Calculated properties

We ran PBE on a Si_P center in Al4PAs2Sb (space group P-42m, No. 111) (1 in 8) (remark: doubtful) and found that its substitution energy is 2.08 eV.
When a Sb_Se center (site 1 of 2) in KNaLi2Se2 (space group P4mm, No. 99) (1 in 8) is calculated with MACE-MPA-0 (machine-learned potential), the substitution energy is 2.75 eV.
We ran PBE+D3(BJ) on an In_Zn center in MgZnO2 (space group P-4m2, No. 115) (1 in 8) (remark: doubtful: it includes the strain energy of another functional's geometry) and found that its substitution energy is 1.03 eV.
We ran PET-OMat-S (machine-learned potential) on a Cd_Li center in cubic dilithium sulfide (1 in 32) and found that its substitution energy is 2.37 eV.
When a Bi_Cu center in CuSn3O4 (space group P4mm, No. 99) (1 in 4) is calculated with rev-vdW-DF2, the substitution energy is -1.31 eV.
We ran PBEsol on an As_Ge center in Si4C3Ge (space group Amm2, No. 38) (1 in 4) (remark: doubtful) and found that its substitution energy is -0.60 eV.
We ran PBEsol on a Sc_Ti center (15-fold site) in Ti7Nb3Si6 (space group P-62m, No. 189) (1 in 14) and found that its substitution energy is -0.06 eV.
When a Bi_Zn center (site 3 of 3) in Mg2Zn3Te5 (space group Cm, No. 8) (1 in 9) is calculated with PBE (remark: doubtful: it includes the strain energy of another functional's geometry), the substitution energy is 1.95 eV.
When an Al_Ge center in Ge2SiN4 (space group I-42d, No. 122) (1 in 8) is calculated with PBE (remark: doubtful: it includes the strain energy of another functional's geometry), the substitution energy is -1.68 eV.
When a Cu_Cr center in Mo3CrN4 (space group P-6m2, No. 187) (1 in 4) is calculated with r2SCAN, the substitution energy is 2.19 eV.
When Se substituting for C in Hf2TiCN2 (space group P3m1) (1 in 4) is calculated with r2SCAN (remark: doubtful), the substitution energy is 2.45 eV.
When an O_N center (next to 3 Ge) in Zr3Ge3N8 (space group R3, No. 146) (1 in 16) is calculated with PBEsol (remark: doubtful: it includes the strain energy of another functional's geometry), the substitution energy is -1.43 eV.
We ran PET-OMat-S (machine-learned potential) on a Bi_Mo center in NbMoSe4 (space group P-6m2, No. 187) (1 in 4) (remark: doubtful: it includes the strain energy of another functional's geometry) and found that its substitution energy is 4.04 eV.
When Bi substituting for Si (site 1 of 2) in Pd6GeSi2 (space group P3) (1 in 6) is calculated with r2SCAN (remark: doubtful: it includes the strain energy of another functional's geometry), the substitution energy is 1.73 eV.
When a P_Te center in InTe (indium(II) telluride) (space group I4/mcm, No. 140) (under +1% of biaxial strain in the (001) plane, 1 in 16) is calculated with PET-OMAD-S (machine-learned potential), the substitution energy is 1.10 eV.
When an In_Si center in Mg2HfSiAs4 (space group I-4, No. 82) (1 in 4) is calculated with PBEsol, the substitution energy is 0.79 eV.